Calculated properties

Task: estimate the ωB97M-V//ωB97X-D3(BJ) result for the gas-phase dissociation Hf(iPr)Cl3⁺ → Hf(iPr)Cl2⁺ (rearranged) + Cl (remark: not checked against measurements).
Answer: E_diss at 0 K 3.44 eV

Task: estimate the PBE0-D3(BJ)//ωB97X-D3(BJ) result for the CF2BrCFBr + F channel of gas-phase CF2BrCF2Br dissociation (parent molecule: 1,2-dibromotetrafluoroethane) (remark: not checked against measurements).
Answer: bond cleavage energy at 0 K 4.70 eV

Task: estimate the r2SCAN result for an O atom (neighbours Zn at 1.98 Å (which has 4 O), In at 2.09 Å (6 O), In at 2.14 Å (4 O), In at 2.58 Å (5 O); 3.72 Å from the defect) at an O vacancy holding two H (charge 0; as two H on metals; the missing O was bonded to 4 In and 1 Zn; nearest metals Zn at 1.7 Å, In at 2.4 Å, In at 2.6 Å, In at 2.7 Å and In at 2.7 Å) in amorphous In-Zn oxide (In:Zn = 5:1) (remark: not checked against measurements; a learned potential made the glass; with the core hole its sign may differ).
Answer: initial-state ΔBE(O 1s) vs. the O mean in the defect-free film 0.02 eV and initial-state O 1s core-level binding energy shift relative to the same atom in the defect-free structure 0.43 eV

Task: estimate the ωB97X-D3(BJ) result for the homogeneous gas-phase protolytic reaction between ZrCl4 and N2H4 producing Zr(NH2NH)Cl3 and HCl.
Answer: entropy of activation at 298 K with respect to the free reactants (singlet channel, 1 bar standard state) -142.8 J/(mol K) and vibrational zero-point component of Δ‡H on the singlet PES referenced to the separated reactants -8.3 kJ/mol

Task: estimate the CCSD(T)//ωB97X-D3(BJ) result for e + Rh(SiH3) → Rh+ + SiH3- + e (ion-pair production, gas phase) (remark: not checked against measurements; an atom's spin-orbit lowering may be too small).
Answer: thermodynamic threshold energy at 0 K 8.91 eV

Q: What does PBE0-D3(BJ)//ωB97X-D3(BJ) give for gaseous Si(OEt) (name: ethoxosilicon) (remark: not checked against measurements)?
A: The vertical ionization energy is 6.75 eV, the adiabatic ionization energy is 6.23 eV, the EA_v is 0.40 eV, the adiabatic EA is 0.55 eV and the first VDE of the corresponding monoanion is 0.67 eV.

Task: estimate the transition-state theory on optB88-vdW//r²SCAN+rVV10 result for the reaction Hf(NEtMe)4 → C12H31HfN4* + H* (by C-H scission; Hf(NEtMe)4 = tetrakis(ethylmethylamido)hafnium) at a full inhibitor layer of butanethiol (bound by BuSH → C4H9S* + ½ H2; 6.1 per nm²), less one molecule per cell, on bare (111) face of copper (10 Pa gas pressure, 1.48 nm² cell) (remark: not checked against measurements; an unconfirmed saddle; with estimated vibrations).
Answer: Arrhenius E_a of the reaction from the adsorbed state at 250 °C 2.06 eV, base-10 logarithm of the unimolecular rate constant from the adsorbed state in s⁻¹ at 250 °C -7.4 and log10 of the reactive sticking coefficient at 250 °C -20.0

Task: estimate the r2SCAN result for a Ga atom (bonded to 5 O; 2.94 Å from the defect) at interstitial H (charge +1; as a hydroxyl; nearest metals In at 2.5 Å, Zn at 2.6 Å, Zn at 2.8 Å, Ga at 2.9 Å and Zn at 3.2 Å) in underdense amorphous InGaZnO4 of density 5.53 g/cm³ (remark: such values missed their lab check; a learned potential made the glass).
Answer: ⁷¹Ga quadrupolar coupling constant C_Q -17.4 MHz and asymmetry parameter of the nuclear quadrupole interaction 0.21

Q: What does r²SCAN+rVV10 give for a self-supporting (101)-cut sheet of orthorhombic HfO2 (polar space group Pmn2_1, No. 31) made up of 5 layers of cations (orientation given for a 3.4 × 5.1 × 3.8 Å bulk cell, uncapped, face labels follow the film's initial, as-cut polarization) (remark: not checked against measurements; the film left that phase as it relaxed, and what it became depends on the search)?
A: The layer-resolved ECoN, cation layer 1 from the positive (P+) polar surface is 4.8, the layer-resolved ECoN, cation layer 2 from the positive (P+) polar surface is 6.1, the layer-resolved ECoN, cation layer 3 from the positive (P+) polar surface is 6.2, the layer-resolved ECoN, cation layer 4 from the positive (P+) polar surface is 5.8 and the layer-resolved ECoN, cation layer 5 from the positive (P+) polar surface is 4.8.

Q: What does r2SCAN give for a Zn atom (bonded to 4 O at 1.94 to 2.13 Å) in amorphous Ga-Zn mixed oxide with a molar Ga-to-Zn ratio of 1:2 (no defects, quench #2) (remark: such values missed their lab check; a learned potential made the glass)?
A: The electric quadrupole interaction constant C_Q(⁶⁷Zn) is 31.4 MHz and the asymmetry parameter of the nuclear quadrupole interaction is 0.25.

Task: estimate the CCSD(T)//ωB97X-D3(BJ) result for the gas-phase ion-pair formation e⁻ + SiH2(OMe) → SiH(OMe)⁺ + H⁻ + e⁻ (remark: not checked against measurements).
Answer: thermodynamic threshold energy at 0 K 10.03 eV

Q: What does ωB97M-V//ωB97X-D3(BJ) give for the gas-phase dissociation MoO2(NEt2)⁻ → MoO(NEt2)⁻ + O (remark: not checked against measurements)?
A: The E_diss at 0 K is 7.27 eV.